We ran r²SCAN on strontium lutetium oxide (#227) (temperature: 300 K) and found that its cubic forces at classical thermal displacements percent of harmonic is 16, its four phonon percent of heat carrying phonons scattering is 3 and its tunnelling percent of conductivity is 4.
We ran r²SCAN on PtLaSr2O6 (#14) (temperature: 300 K) and found that its lattice thermal conductivity (a) is 2.2 W/(m K), its lattice thermal conductivity (b) is 2.2 W/(m K) and its lattice thermal conductivity (c) is 2.4 W/(m K).
When WCa2N3 (#2) is calculated with r²SCAN, the rms displacement along one axis at 298 K (Ca) is 0.093 Å, the rms displacement along one axis at 298 K (W) is 0.069 Å and the rms displacement along one axis at 298 K (N) is 0.103 Å.
When InCdPSe (#160) (temperature: 300 K) is calculated with r2SCAN+rVV10, the median free path (heat carriers) is 130 nm, the median speed (heat carriers) is 2.0 km/s and the median lifetime (heat carriers) is 66 ps.
When wurtzite-derived Mg2SbN3 is calculated with r²SCAN, the largest Pockels coefficient is 1.96 pm/V, the largest n3r is 23.8 pm/V and the largest n3r over the permittivity along the field is 2.30 pm/V.
We ran r²SCAN on V3LaO9 (#20) and found that its largest Pockels coefficient is 2.56 pm/V, its largest n3r is 17.7 pm/V and its largest n3r over the permittivity along the field is 1.67 pm/V.
In experiments on SrNi2Ge2 (I4/mmm), the superconducting temperature is 0.92 K (ThCr2Si2 type). When SrNi2Ge2 (I4/mmm) is calculated with r²SCAN, the electron phonon coupling lambda is 0.82, the three lowest branches share of lambda is 71 %, the superconducting temperature is 3.4 K, the superconducting temperature anisotropic is 3.7 K, the superconducting temperature by McMillan's formula is 3.8 K and the superconducting temperature by Allen and Dynes formula is 4.0 K.
When Ca3Ni6PdB2 (R-3m) is calculated with r²SCAN, the phonon energy below which half of the resistivity at 77 K lies is 18 meV.